Computed values

Compound	Case	Theory	Remark	ΔG⦵ at 25 °C [kJ mol⁻¹]
the aqueous conversion of [Bi(C4H5O6)(H2O)7]²⁺ (square antiprismatic, singlet, ligand bound by 1 carboxyl O, protonated at alcohol O ×2 and carboxyl O) to [Bi(C4H5O6)(H2O)6]²⁺ (pentagonal bipyramidal, singlet, ligand bound by 1 carboxyl O, protonated at alcohol O ×2 and carboxyl O)	balanced by liquid water; ligand, in any protonation state: L-tartrate	r2SCAN-D4/SMD//B3LYP-D4 with no outer waters	not checked against measurements	23.0
the aqueous conversion of [Hf(C6H5O)(OH)3(H2O)2] (distorted octahedral, singlet, ligand bound by 1 phenolic O) to [Hf(C6H5O)(OH)3(H2O)3] (pentagonal bipyramidal, singlet, ligand bound by 1 phenolic O)	balanced by liquid water; ligand, in any protonation state: phenolate	r2SCAN-D4/SMD//B3LYP-D4 with no outer waters	not checked against measurements	22.9